NbReS₄ in P6̄m2, no. 187 by PBE (remark: doubtful: it includes the strain energy of another functional's geometry) → formation energy -0.7 eV/atom
Ga₄Sb₃Bi in Amm2, no. 38 by PET-OMAD-S (machine-learned potential) → formation energy -0.1 eV/atom
Zr₂VN in P6₃/mmc, no. 194 by PBEsol → formation energy -0.7 eV/atom
W₃O₈ in Cmmm, no. 65 by MS2 (remark: doubtful: it includes the strain energy of another functional's geometry) → formation energy -2.1 eV/atom [measured: W3O8 (phase not stated): formation enthalpy = -2232.2 kJ/mol (298 K)]
In2Al2SbAs2P in Pmm2 by PET-OMat-S (machine-learned potential) → formation energy -0.3 eV/atom
InGaN₂ in P3m1, no. 156 by PET-OMat-S+D3(BJ) (machine-learned potential) → formation energy -0.3 eV/atom
Zn₂Hg₂S₃Se in R3m, no. 160 by MACE-MPA-0 (machine-learned potential) → formation energy -0.4 eV/atom
CuP₂VSe₆ in C2, no. 5 by rSCAN (remark: doubtful: it includes the strain energy of another functional's geometry) → formation energy -0.3 eV/atom
GeTiCSn in P3m1 by PET-OMat-S (machine-learned potential) → formation energy 0.4 eV/atom
Li2AgSn2 in I41/amd by PBE → formation energy -0.3 eV/atom
InGa₂AlO₆ in Cm, no. 8 by PBEsol → formation energy -2.0 eV/atom
PtRuGeSi in Pmc21 by MACE-MPA-0 (machine-learned potential) → formation energy -0.5 eV/atom
Al₅B₂P₇ in Imm2, no. 44 by PBE (remark: doubtful: it includes the strain energy of another functional's geometry) → formation energy -0.4 eV/atom
PbCd₂S₃ in Cc, no. 9, ordered P1 structure by RPBE → formation energy -0.5 eV/atom
ScNiZn in Cmcm, no. 63 by r2SCAN+rVV10 → formation energy -0.5 eV/atom
Cr3RuCN3 in P3m1 by PBE (remark: doubtful: it includes the strain energy of another functional's geometry) → formation energy -0.2 eV/atom
Ir₂NiRhAl₈ in C222, no. 21 by r2SCAN (remark: doubtful: it includes the strain energy of another functional's geometry) → formation energy -0.6 eV/atom
Ga₃V₃N₈ in P6̄, no. 174 by SevenNet-0 (machine-learned potential) → formation energy -0.5 eV/atom
o-HfO₂ in Pca2₁, no. 29 by PBE → formation energy -3.6 eV/atom [measured: HfO2 (phase not stated): formation enthalpy = -271.1 kcal/mol, or -3.919 eV/atom (298 K)]
Dy₃Tb₅FeAl₃ in P6₃mc, no. 186 by PBE → formation energy -0.2 eV/atom
Ni₄GeSi₃ in R3, no. 146 by PW91 (remark: doubtful: it includes the strain energy of another functional's geometry) → formation energy -0.3 eV/atom
PbSrTi₂O₆ in Fm3̄m, no. 225 by SevenNet-0 (machine-learned potential) → formation energy -2.8 eV/atom
W₂MoSe₉ in Cmmm, no. 65 by LAK (remark: doubtful: it includes the strain energy of another functional's geometry) → formation energy 0.2 eV/atom
PtS₂ in Pnnm, no. 58 by LAK (remark: doubtful: it includes the strain energy of another functional's geometry) → formation energy -0.2 eV/atom [measured: PtS2 (P-3m1): formation enthalpy = -109.16 kJ/mol (298 K)]